Simulation summary

Task: estimate the PBEsol on rescaled r2SCAN geometries result for an unsupported (110) film with a thickness of 1.05 nm, made of rhodium aluminide (RhAl) [Pm-3m] (thickness of 5 atomic planes) (remark: this method missed its lab check on elements' work functions).
Answer: work function Φ 4.96 eV

Task: estimate the rev-vdW-DF2 result for CH3CH(CH3)NCCHNC(C)CH3(ads) on CoAl(110) with Al/Co termination.
Answer: shortest C–Co bond length between adsorbate and surface 1.79 Å, shortest C–Al bond length between adsorbate and surface 2.20 Å, shortest N–Al bond length between adsorbate and surface 2.00 Å, shortest N–Co bond length between adsorbate and surface 2.06 Å, max. C-C bond length (adsorbate) 1.53 Å and d_max(C-N) within the adsorbate 1.49 Å

Q: What does r2SCAN+rVV10 give for the reaction O-H* + SiMe(NMe2)3 → O-SiMe(NMe2)2* + HNMe2 (SiMe(NMe2)3 = tris(dimethylamino)(methyl)silane) on amorphous SiO2 surface bearing 4.1 OH groups per nm² (1.45 nm² surface unit cell) (remark: not checked against measurements; one patch of a glass that a learned potential made; the slab has a lower form)?
A: The reaction energy from the separated reactants to the adsorbed products is -1.58 eV, the net reaction energy with reactants and products at infinite separation is -1.30 eV and the energy of desorption of the volatile product is 0.29 eV.

Task: estimate the PBEsol on rescaled r2SCAN geometries result for the bound H–vacancy pair, with the vacancy on the Ti site, in titanium disilicide (TiSi2) [Fddd] (remark: not checked against measurements).
Answer: log₁₀(N_vac/N_host) for a trapped H fraction of 0.5 at T = 100 °C -3.9, log₁₀(N_vac/N_host) for a trapped H fraction of 0.5 at T = 400 °C -2.4 and log₁₀(N_vac/N_host) for a trapped H fraction of 0.5 at T = 800 °C -1.7

Task: estimate the transition-state theory with Eckart tunneling on PBE0-D3(BJ)//ωB97X-D3(BJ) result for the gas-phase reaction Si(CH3)2(N(CH3)2)2 + SiCl(OSiH3)3 → SiCl(CH3)2(N(CH3)2) + Si(OSiH3)3(N(CH3)2) (second reactant: a molecular model of a chloride; surface modeled: silica) (remark: not checked against measurements; part of the path wasn't followed, so the barrier may be higher).
Answer: log₁₀[k∞(100 °C)/(cm³ molec⁻¹ s⁻¹)] -32.1, log₁₀[k∞(200 °C)/(cm³ molec⁻¹ s⁻¹)] -29.2, log₁₀[k∞(300 °C)/(cm³ molec⁻¹ s⁻¹)] -27.2 and log₁₀[k∞(400 °C)/(cm³ molec⁻¹ s⁻¹)] -25.8

Task: estimate the DD-PBE0 result for a hole-induced peroxide defect (self-trapped holes, net charge +2) in amorphous In-Ga-Zn oxide of atomic ratio In:Ga:Zn = 4:1:1 (on atoms within a few angstroms of one oxygen site at the valence band top, originally bonded to indium atoms at 2.05, 2.11 and 2.15 Å) (remark: a learned potential made the glass; not checked against measurements, and a related check on crystals missed; one site in one model).
Answer: Ec − ε(2+/0) 1.66 eV and ε(2+/0) − Ev 1.39 eV

Q: What does transition-state theory on r2SCAN+rVV10 give for MoO2Cl2 adsorbed on a full inhibitor layer of 3-hexyne (bound by hexyne → C6H9* + ½ H2; 3.3 per nm²), less one molecule per cell, on pristine Mo(110) (10 Pa gas pressure, 1.54 nm² cell) (remark: not checked against measurements; with estimated vibrations)?
A: The log10 of the equilibrium fractional coverage by the intact molecule at 400 °C, ignoring reactions is 0.0.

Q: What does PBE0-D3(BJ)//ωB97X-D3(BJ) give for the gas-phase ion-pair formation e⁻ + GeCl(NH2)2 → Ge(NH2)2⁺ + Cl⁻ + e⁻ (remark: not checked against measurements)?
A: The thermochemical reaction threshold ΔE(0 K) is 7.16 eV.

Task: estimate the rev-vdW-DF2 result for CHCHCHCCH* → CHCHCCH* + CH* on the Si-terminated (10-11) surface of hexagonal MoSi2 (remark: this method missed its lab check).
Answer: energy barrier for the surface reaction from the adsorbed initial state 1.35 eV

Task: estimate the r2SCAN+rVV10//rev-vdW-DF2 result for bond cleavage in adsorbed SiH2N(C(CH3)(NCH(CH3)2))(CH(CH3)2) yielding the adsorbates SiHN(C(CH3)(NCH(CH3)2))(CH(CH3)2) and H on CoSi(100) with mixed Co/Si termination (remark: the same calculation in rev-vdW-DF2 missed its lab check; the slab's lower magnetic state isn't used).
Answer: energy barrier for the surface reaction from the adsorbed initial state 0.14 eV

Task: estimate the PBEsol result for wurtzite GaN alloyed with Mg and Ge at 4.17% and 4.17% of the cation sites, respectively (zero stress, single Ga44Mg2Ge2N48 SQS, monodomain state) (remark: not checked against measurements).
Answer: piezoelectric coefficient e33 0.77 C m⁻², piezoelectric coefficient e31 -0.43 C m⁻², piezoelectric coefficient e15 -0.30 C m⁻² and piezoelectric stress constant e31,f of a clamped thin film -0.62 C m⁻²

Q: What does HSE06 give for N on O's site next to interstitial H in rutile SnO2 [P42/mnm] (charge +1, spin 1/2, about Cs symmetry, nucleus: Sn with 5 O at 2.02 to 2.24 Å and 1 N at 2.10 Å, 2.1 Å from the atom with the most spin, mean of 2 alike) (remark: a lower, rearranged state exists; the isotropic part lacks core polarization)?
A: The smallest-magnitude ¹¹⁹Sn A-tensor principal component is 397 MHz, the intermediate-magnitude principal value of the ¹¹⁹Sn hyperfine tensor is 397 MHz and the principal ¹¹⁹Sn hyperfine coupling constant of largest magnitude is 427 MHz.

Q: What does r2SCAN give for a vacant phosphorus site in zinc-blende indium monophosphide [F-43m] (most favourable atomic arrangement for each defect charge) (remark: one charge would lose its carrier to a band)?
A: The ε(3+/+) − Ev is -0.05 eV, the pressure coefficient of the (+3/+1) charge transition level with respect to the valence band edge is -116 meV/GPa and the pressure coefficient of the (+3/+1) transition level relative to the conduction band, as depth below the CBM is 202 meV/GPa.

Q: What does HSE06 give for the hydrogen–hydrogen complex (H_{i}–H_{i}) in hafnon (hafnium(IV) silicate) (charge -1, spin 1/2, about C2 symmetry, nucleus: H with 1 H at 1.24 Å and 1 Si at 1.58 Å, part of the defect and with the most spin, mean of 2 alike) (remark: this charge is never the stable one)?
A: The ¹H HFC Axx (principal value of smallest magnitude) is 547 MHz, the median-magnitude eigenvalue of A(¹H) is 551 MHz and the largest-magnitude eigenvalue of A(¹H) is 574 MHz.

Task: estimate the HSE06 result for a germanium-vacancy complex (Ge_{C}–Va_{C}) in carbon (C) [Fd-3m] (total magnetization (μB): 1 for q = -1, 0 for q = -2) (remark: such values missed their lab check).
Answer: emission FWHM at 0 K for electron capture in charge state -1 0.18 eV and emission linewidth at 0 K for hole capture by the -2 charge state 0.17 eV

Q: What does HSE06 give for P on Ge's site in α-GeSe [Pnma] (with the pure elements as reservoirs) (remark: not checked against measurements)?
A: The formation energy with the Fermi level at midgap is 1.09 eV, the thermodynamically stable charge state at EF = E_VBM + Eg/2 is 1 e, the defect formation energy at the valence band maximum (q = +1) is 0.41 eV and the defect formation energy at the valence band maximum (q = -1) is 2.19 eV.